Compound	Space group	Method	Result
MgAg2Al2	C2/m	PET-MAD-S 1.6 (machine-learned potential)	shear modulus (VRH average) 35.85 GPa; Hill Young's modulus EH 93.55 GPa; Poisson's ratio (Voigt–Reuss–Hill average) 0.305; longitudinal sound velocity vl (polycrystalline) 4.775 km s⁻¹; transverse elastic wave velocity in the polycrystal 2.531 km s⁻¹; θD from the mean sound velocity 324.7 K
Cs1 F6 La1 Pb1	P3, No. 143	SevenNet-0 (machine-learned potential)	shear modulus (VRH average) 15.97 GPa; Hill Young's modulus EH 42.11 GPa; stiffness matrix element C11 59.52 GPa; stiffness matrix element C12 27.48 GPa; stiffness matrix element C13 25.52 GPa; stiffness matrix element C33 72.39 GPa
Ag1 Ba1 Sb1 Sn1	Cmcm, No. 63	MACE-MPA-0 (machine-learned potential)	shear modulus (VRH average) 15.61 GPa; Hill Young's modulus EH 41.27 GPa; Poisson's ratio (Voigt–Reuss–Hill average) 0.322; longitudinal sound velocity vl (polycrystalline) 3.019 km s⁻¹; transverse elastic wave velocity in the polycrystal 1.546 km s⁻¹; θD from the mean sound velocity 164.3 K
Br4 Cl1 Ga2 I1	Cm, No. 8	MACE-MPA-0+D3(BJ) (machine-learned potential)	shear modulus (VRH average) 9.50 GPa; Hill Young's modulus EH 24.13 GPa; Poisson's ratio (Voigt–Reuss–Hill average) 0.271